formula  symmetry  system  functional  remark  result  expt.
alpha-vanadium pentoxide  -  -  HSE06  -  calculated band-gap energy 3.26 eV  band gap 2.2 eV
rhombohedral MgMn₂Ti₃O₈  R3̄m  -  r2SCAN  -  mass density 4.35 g cm⁻³; E_hull (compound itself excluded from the hull) 24 meV per atom; atomization energy per atom 6.07 eV per atom  -
LiPbSbTe3  Cm  -  r2SCAN  -  volume per atom 31.3 Å^3/atom  -
trigonal PbSi₂O₆  P3̄1m  -  DD-r²SCANH with spin-orbit coupling  -  calculated band-gap energy 4.04 eV  -
CsMn4AsSe3  Amm2  -  r²SCAN+rVV10  -  volume per atom 29.0 Å^3/atom  -
Sr2MgReO6  I4/m  -  PBE  -  maximum local magnetic moment 0.44 μ_B; saturation magnetization 0.09 T; magnitude of the spin polarization at the Fermi level 95 %; FM stabilisation energy against the most favourable competing order 17 meV per magnetic atom  -
triclinic Mg₂Cr(PO₄)₂  P1̄  -  r²SCAN+U  -  mass density 3.29 g cm⁻³; E_hull (compound itself excluded from the hull) 9 meV per atom  -
Tl-1212 TlBa₂YCu₂O₇  -  -  r2SCAN  -  mass density 7.21 g cm⁻³; E_hull (compound itself excluded from the hull) -4 meV per atom; atomization energy per atom 4.98 eV per atom  -
orthorhombic Rb₂Sr(O₂)₂  Ibam  -  r2SCAN  -  mass density 4.15 g cm⁻³; E_hull (compound itself excluded from the hull) 10 meV per atom; atomization energy per atom 3.66 eV per atom  -
Sr2Mn2BiAs3  Imm2  transition: Néel  r²SCAN fit to orders, mean field  -  molecular-field Néel point (fit to ordered spin states) 1267 K  -
trigonal NaCr₂F₆  P3̄1c  -  PBE  -  mass density 3.61 g cm⁻³; E_hull (compound itself excluded from the hull) 63 meV per atom; atomization energy per atom 4.35 eV per atom; N(E_F) 0.25 per eV per atom  -
cubic CaPb₃  Pm3̄m  -  PBE  -  mass density 8.99 g cm⁻³; E_hull (compound itself excluded from the hull) -64 meV per atom; atomization energy per atom 3.02 eV per atom; N(E_F) 0.30 per eV per atom  -
cubic HoPtSb  F4̄3m  -  r2SCAN  -  mass density 11.39 g cm⁻³; E_hull (compound itself excluded from the hull) -199 meV per atom  -
cubic Ba₂TiVO₆  Fm3̄m  -  r2SCAN  -  E_f -3.17 eV per atom  -
triclinic Mg₂FeWO₆  P1  -  r²SCAN+U  -  mass density 6.00 g cm⁻³; E_hull (compound itself excluded from the hull) 92 meV per atom  -
monoclinic Cs₃CoO₃(O₂)  C2/m  -  r²SCAN+U  -  E_f -1.23 eV per atom  -
tetragonal Mn₆FeIr₃  I4₁md  -  r2SCAN  -  E_f -0.35 eV per atom  -
monoclinic KIrF₅  C2/c  -  r2SCAN  the magnetic order is undecided  maximum local magnetic moment 0.49 μ_B; saturation magnetization 0.00 T; FM stabilisation energy against the most favourable competing order -1 meV per magnetic atom  -
Mn2Sb2Te5  P63/mmc  -  r2SCAN  -  maximum local magnetic moment 4.42 μ_B; saturation magnetization 0.00 T; FM stabilisation energy against the most favourable competing order -57 meV per magnetic atom  -
cubic LiNdMg₂  Fm3̄m  -  r2SCAN  4f moments left out  magnetic moment per atom 0.00 μB/atom  -
YAuSi  P63/mmc  -  r2SCAN  -  magnetic moment per atom 0.00 μB/atom  -
orthorhombic LaBiS₃  Pnma  -  r2SCAN  -  E_f -1.46 eV per atom  -
MnVCl5  C2/m  double counting: following, kelvin: 600  PBEsol+DMFT at 600 K, paramagnetic  -  DMFT bandgap E_g in the PM phase 0.8 eV; DMFT long-time local moment along one axis in the paramagnetic state, maximum over sites 4.8 μ_B; largest equal-time local moment along one axis in DMFT 4.86 μ_B  -
CoICl  Cc  -  r2SCAN  -  maximum local magnetic moment 2.40 μ_B; saturation magnetization 0.00 T; FM stabilisation energy against the most favourable competing order -40 meV per magnetic atom  -